r2SCAN gives ZrCu5 (F-43m, No. 216) a net moment of 0.00 μB/atom.

r2SCAN gives HBO2 (R-3m, No. 166) a net moment of 0.00 μB/atom.

r2SCAN+rVV10 gives KCaICl2 (Cmcm) a net moment of 0.00 μB/atom.

r2SCAN predicts that Sr4InGe3 (Pmm2) has a net moment of 0.00 μB/atom.

r2SCAN gives LiAgCl2 (P4/mmm, No. 123) a net moment of 0.00 μB/atom.

r2SCAN gives Sr3Nb6Si4O26 (Cm) a net moment of 0.00 μB/atom.

r2SCAN gives ScNb4GaSi3 (P-1, No. 2) a net moment of 0.00 μB/atom.

r2SCAN predicts that Ba3MgTe2F4 (I-4m2, No. 119) has a net moment of 0.00 μB/atom.

r2SCAN predicts that ZrTaCN (P4/mmm, No. 123) has a net moment of 0.00 μB/atom.

PBE predicts that TiTa6W (R3m) has a net moment of 0.00 μB/atom.

PBE gives LaSb3 (Pm-3m) a net moment of 0.00 μB/atom.

r2SCAN+rVV10 predicts that NaSrPO4 (Pnma, No. 62) has a net moment of 0.00 μB/atom.

HSE06 gives trigonal Mg3As2 a net moment of 0.00 μB/atom.

HSE06 gives AlSnAsO6 (P312) a net moment of 0.00 μB/atom.

r2SCAN predicts that NbAu2 (P6/mmm, No. 191) has a net moment of 0.00 μB/atom.

r2SCAN gives Y2Ni2In (Cmmm, No. 65) a net moment of 0.00 μB/atom.

r2SCAN gives BaCeN2 (P63/mmc, No. 194) a net moment of 0.00 μB/atom.

r2SCAN gives Ra2PtGa (R3m) a net moment of 0.10 μB/atom.

r2SCAN predicts that sulvanite Cu3NbTe4 (P-43m) has a net moment of 0.00 μB/atom.

B3LYP gives LaAgMo2O8 (I-4, No. 82) a net moment of 0.00 μB/atom.

r2SCAN predicts that YSbSe (P4/nmm) has a net moment of 0.00 μB/atom.

r2SCAN predicts that ScZrFe4Si4 (P4/mmm, No. 123) has a net moment of 1.00 μB/atom.

r2SCAN+rVV10 gives In4Sb3Te (P-43m, No. 215) a net moment of 0.00 μB/atom.

r2SCAN gives ScPdGa (Pnma) a net moment of 0.00 μB/atom.